At the transition-state theory on RPBE//r2SCAN+rVV10 level, the reaction O-GaMe2* + O3 → O-GaMe(CH2-OOOH)* (oxidant's insertion; following O-H* + GaMe3 → O-GaMe2* + CH4; the grafted Ga is bonded to one O and one OH of the surface) on α-cristobalite SiO2(101) surface with a single-silanol density of 4.9 nm⁻² (A = 1.63 nm² per surface cell) (remark: not checked against measurements; one determinant describes ozone poorly) shows a log10 of the rate of crossing the barrier in s⁻¹ (from the gas at 1 Torr, per free site, 100 °C) of -10.4, a log10 of the rate of crossing the barrier in s⁻¹ (from the gas at 1 Torr, per free site, 200 °C) of -7.8, a log10 of the rate of crossing the barrier in s⁻¹ (from the gas at 1 Torr, per free site, 300 °C) of -6.1 and a log10 of the rate of crossing the barrier in s⁻¹ (from the gas at 1 Torr, per free site, 400 °C) of -4.8. According to r2SCAN, an O atom (bonded to 1 In and 2 Ga; 2.66 Å from the defect) at an O vacancy holding one H (charge +1; as H on metal; the missing O was bonded to 3 In and 1 Ga; nearest metals Ga at 1.9 Å, In at 2.2 Å, In at 2.4 Å, In at 2.6 Å and Ga at 3.6 Å) in amorphous form of InGaZnO4 (remark: not checked against measurements; a learned potential made the glass; without the cell's charged background, about 0.2 eV higher per unit of positive charge; with the core hole its sign may differ) has an initial-state O 1s binding-energy shift (relative to its element's mean in the defect-free film) of 0.39 eV and an initial-state O 1s binding-energy shift (relative to the same atom without the defect) of 0.10 eV. At the rev-vdW-DF2 level, an ordered monolayer of the alkyne C8H6 (R-C≡CH → RCC* + ½ H2, R = phenyl) on clean molybdenum (110) surface (4.77 molecules/nm², 2 per cell) (remark: this kind of calculation missed its lab check) shows a monolayer thickness (from the uncoated surface's top atom to the molecules', not counting H) of 6.0 Å. At the DD-r2SCAN level, interstitial Mo in monoclinic HfO2 (P21/c) (net spin 1 μB at charge -3 and 0 μB at charge -4) (remark: one charge is never the lowest (negative U)) shows a mass-weighted displacement ΔQ between the charge states (-3/-4) of 6.26 amu^½ Å and a largest displacement of an atom between the charge states (-3/-4) of 0.40 Å.